Calculated properties

Mg2ScAu (F-43m) was studied in hybrid DFT (HSE06), where its cell volume per atom equals 19.3 Å³/atom.

tetragonal ZnLiBa4 (P4/mmm) was studied in DFT (PBEsol), where its cell volume per atom equals 42.6 Å³/atom.

hexagonal Mn3CoMgO8 (P6_3mc) was studied in r2SCAN0 (remark: not the ground state), where its cell volume per atom equals 10.0 Å³/atom.

trigonal ZrKCsF6 (P312) was studied in PET-MAD-S 1.6 (machine-learned potential), where its cell volume per atom equals 23.1 Å³/atom.

Within DFT (r2SCAN), monoclinic PbHgAg2STe3 (Cm) is found to have a cell volume per atom of 32.2 Å³/atom.

Within DFT (LDA), tetragonal Zn2PtTa (P4mm) is found to have a calculated E_gap of 0.00 eV.

tetragonal ordered Mg0.2Cd0.8S (I-4) was studied in hybrid DFT (HSE06), where its lattice parameter a equals 9.232 Å, its c lattice constant equals 5.840 Å, its density equals 4.232 g/cm³, its mean nearest-neighbor separation equals 2.500 Å and its mean S–neighbor distance (4 nearest neighbors) equals 2.529 Å.

C15 Cr2Nb (-1.6% uniaxial strain along [001]) was studied in LAK, where its calculated E_gap equals 0.00 eV.

rhombohedral CuNaSc2O4 (R-3m) (1 + 1 superlattice) was studied in vdW-DF-cx, where its cell volume per atom equals 13.4 Å³/atom.

monoclinic Cu2SiS3 (Cc) was studied in PET-MAD-S 1.6 (machine-learned potential), where its ΔHf equals -0.57 eV/atom.

trigonal La3SbBi2 (P-3m1) was studied in hybrid DFT (HSE06), where its density of electronic states g(E) within roughly 0.2 eV on either side of the Fermi level equals 0.081 states/eV per atom, its VRH shear modulus G equals 31.14 GPa, its Hill-averaged Young's modulus equals 78.06 GPa, its elastic constant C11 equals 91.95 GPa, its elastic constant C12 equals 27.14 GPa and its elastic constant C13 equals 39.25 GPa.

KNa2Au3SbP (R3m) (+0.8% biaxial strain in the (0001) plane) was studied in SOGGA11-X, where its calculated E_gap equals 2.24 eV.

Within DFT (PBEsol), CsKSbF6 (P3m1) is found to have a density of 4.187 g/cm³, a mean nearest-neighbor separation of 2.252 Å, a lattice parameter a of 6.246 Å, a c lattice constant of 4.787 Å and a mean Sb-site bond distance (CN = 6) of 2.047 Å.

L12 ZrPt3 (Pm-3m) (+1.5% biaxial strain in the (001) plane, other dimensions held) was studied in DFT (r2SCAN), where its mean nearest-neighbor separation equals 2.865 Å, its shortest Pt nearest-neighbour distance equals 2.865 Å and its first-shell Pt bond distance (max.) equals 2.887 Å.

InAl5N4As2 (R3) was studied in hybrid DFT (HSE06) (remark: doubtful: it includes the strain energy of another functional's geometry), where its ΔHf equals -0.73 eV/atom.

tetragonal Al2PtRu3Ti2 (P4/mmm) was studied in hybrid DFT (HSE06), where its density of electronic states g(E) within roughly 0.2 eV on either side of the Fermi level equals 0.155 states/eV per atom.

CsK2TlCl4 (P2/m) (+2.4% biaxial strain in the (001) plane, other dimensions held) was studied in HISS, where its calculated direct gap Eg,dir equals 5.590 eV, its E(ε) − E(0) equals 4.356 meV per atom and its half-trace of the in-plane stress tensor (compression negative) equals 0.795 GPa.

monoclinic ordered Ge0.5Sn0.5S0.5Se0.5 (Cm) was studied in hybrid DFT (HSE06) (remark: doubtful: it relaxed to a cell whose proportions differ from the given one's by over 8%), where its calculated E_gap equals 1.51 eV.

Within DFT (r2SCAN), tetragonal Al4NSb3 (I-42m) (remark: without LO-TO splitting) is found to have an ω_max(Γ) of 568 cm^-1.

triclinic ordered Sn0.5Ge0.5Te1.25Se0.75 (P1) was studied in DFT (r2SCAN) (remark: doubtful: it relaxed to a cell whose proportions differ from the given one's by over 8%), where its ΔHf equals -0.18 eV/atom.

Within HISS, orthorhombic gold difluoride (Cmce) (+1% uniaxial strain along [001]) is found to have a calculated E_gap of 0.00 eV.

rhombohedral GaAl2Lu2N5 (R-3m) was studied in DFT (r2SCAN), where its lattice parameter a equals 3.115 Å, its c lattice constant equals 37.58 Å, its density equals 8.574 g/cm³, its mean nearest-neighbor separation equals 2.161 Å, its shortest N nearest-neighbour distance equals 2.118 Å and its first-shell N bond distance (max.) equals 2.292 Å.

orthorhombic Al2In2NP3 (Amm2) (-3% biaxial strain in the (001) plane) was studied in GFN1-xTB (tight binding), where its cell volume per atom equals 21.0 Å³/atom.

orthorhombic SrB2S4 (Cccm) was studied in DFT (PBEsol), where its average electron effective mass equals 0.61 m_0.